{"formula": "amorphous Si67Zr24B9 oxynitride with 16% N", "xc": "r²SCAN with HSE06's shift", "remark": "a learned potential made the glass", "calculated optical band gap (Tauc) [eV]": 4.72, "index of refraction (n) for 633 nm light": 1.743}
{"formula": "amorphous Ta62Zn38 oxide", "xc": "r²SCAN with HSE06's shift", "remark": "a learned potential made the glass", "calculated optical band gap (Tauc) [eV]": 4.76, "index of refraction (n) for 633 nm light": 2.092}
{"formula": "melt-quenched amorphous Zr21.9Al8.3Si4.5O65.3", "xc": "r²SCAN with HSE06's shift", "remark": "a learned potential made the glass", "calculated optical band gap (Tauc) [eV]": 5.34, "index of refraction (n) for 633 nm light": 2.007}
{"formula": "melt-quenched amorphous GeAsSeS (atomic ratio Ge:As:Se:S = 29:8:28:35)", "xc": "r²SCAN with HSE06's shift", "remark": "a learned potential made the glass; this method failed a lab check: Tauc gap, between like materials", "calculated optical band gap (Tauc) [eV]": 1.93}
{"formula": "melt-quenched amorphous Si26.7Ba7.6Y3.8O51.9N9.9", "xc": "r²SCAN with HSE06's shift", "remark": "a learned potential made the glass", "calculated optical band gap (Tauc) [eV]": 5.58, "index of refraction (n) for 633 nm light": 1.688}
{"formula": "melt-quenched amorphous Ta15Bi6.1Hf5.7Ti5.1O68.2", "xc": "r²SCAN with HSE06's shift", "remark": "a learned potential made the glass", "calculated optical band gap (Tauc) [eV]": 4.23, "index of refraction (n) for 633 nm light": 2.187}
{"formula": "amorphous Ta80Hf20 oxide", "xc": "r²SCAN with HSE06's shift", "remark": "a learned potential made the glass", "calculated optical band gap (Tauc) [eV]": 4.75, "index of refraction (n) for 633 nm light": 2.086}
{"formula": "amorphous Hf68Ta32 oxide", "xc": "r²SCAN with HSE06's shift", "remark": "a learned potential made the glass", "calculated optical band gap (Tauc) [eV]": 4.88, "index of refraction (n) for 633 nm light": 2.117}
{"formula": "melt-quenched amorphous Al31.7Si6.9O61.4", "xc": "r²SCAN with HSE06's shift", "remark": "a learned potential made the glass", "calculated optical band gap (Tauc) [eV]": 5.82, "index of refraction (n) for 633 nm light": 1.641}
{"formula": "melt-quenched amorphous Al18.8Zr12.1La8.2O52.9N7.9", "xc": "r²SCAN with HSE06's shift", "remark": "a learned potential made the glass", "calculated optical band gap (Tauc) [eV]": 4.24, "index of refraction (n) for 633 nm light": 2.035}
{"formula": "melt-quenched amorphous Al30.3Zr8.1O61.6", "xc": "r²SCAN with HSE06's shift", "remark": "a learned potential made the glass", "calculated optical band gap (Tauc) [eV]": 5.43, "index of refraction (n) for 633 nm light": 1.815}
{"formula": "melt-quenched amorphous Zn17.7Sn12.2W7O63.1", "xc": "r²SCAN with HSE06's shift", "remark": "a learned potential made the glass", "calculated optical band gap (Tauc) [eV]": 3.45, "index of refraction (n) for 633 nm light": 2.053}
{"formula": "amorphous As26Ag23Se51", "xc": "r²SCAN with HSE06's shift", "remark": "a learned potential made the glass; this method failed a lab check: Tauc gap, between like materials", "calculated optical band gap (Tauc) [eV]": 1.05}
{"formula": "amorphous Si39Sb10Te51", "xc": "r²SCAN with HSE06's shift", "remark": "a learned potential made the glass; this method failed a lab check: Tauc gap, between like materials", "calculated optical band gap (Tauc) [eV]": 1.13}
{"formula": "melt-quenched amorphous Ta14.2Hf11.2Nb4.8O69.8", "xc": "r²SCAN with HSE06's shift", "remark": "a learned potential made the glass", "calculated optical band gap (Tauc) [eV]": 4.42, "index of refraction (n) for 633 nm light": 2.144}
{"formula": "melt-quenched amorphous La23.3Hf16.9O41.9N17.9", "xc": "r²SCAN with HSE06's shift", "remark": "a learned potential made the glass", "calculated optical band gap (Tauc) [eV]": 3.42, "index of refraction (n) for 633 nm light": 2.276}
{"formula": "melt-quenched amorphous Hf28Si5.3O66.7", "xc": "r²SCAN with HSE06's shift", "remark": "a learned potential made the glass", "calculated optical band gap (Tauc) [eV]": 5.68, "index of refraction (n) for 633 nm light": 1.976}
{"formula": "melt-quenched amorphous Sn16.8In9.9W6.2O67.1", "xc": "r²SCAN with HSE06's shift", "remark": "a learned potential made the glass", "calculated optical band gap (Tauc) [eV]": 3.23, "index of refraction (n) for 633 nm light": 2.090}
{"formula": "melt-quenched amorphous InSbTe (atomic ratio In:Sb:Te = 17:36:47)", "xc": "r²SCAN with HSE06's shift", "remark": "a learned potential made the glass; this method failed a lab check: Tauc gap, between like materials", "calculated optical band gap (Tauc) [eV]": 0.455}
{"formula": "amorphous Ge38As19Se43", "xc": "r²SCAN with HSE06's shift", "remark": "a learned potential made the glass; this method failed a lab check: Tauc gap, between like materials", "calculated optical band gap (Tauc) [eV]": 0.960}
{"formula": "melt-quenched amorphous Ta23.2Zn9.5O67.4", "xc": "r²SCAN with HSE06's shift", "remark": "a learned potential made the glass", "calculated optical band gap (Tauc) [eV]": 4.66, "index of refraction (n) for 633 nm light": 2.097}
{"formula": "melt-quenched amorphous B18Al12.8Y9.2O60", "xc": "r²SCAN with HSE06's shift", "remark": "a learned potential made the glass", "calculated optical band gap (Tauc) [eV]": 6.46, "index of refraction (n) for 633 nm light": 1.684}
{"formula": "amorphous Hf45Al29Zr26 oxide", "xc": "r²SCAN with HSE06's shift", "remark": "a learned potential made the glass", "calculated optical band gap (Tauc) [eV]": 5.41, "index of refraction (n) for 633 nm light": 2.027}
{"formula": "melt-quenched amorphous Hf14.7Ta10.8Al7.2O67.3", "xc": "r²SCAN with HSE06's shift", "remark": "a learned potential made the glass", "calculated optical band gap (Tauc) [eV]": 4.90, "index of refraction (n) for 633 nm light": 2.027}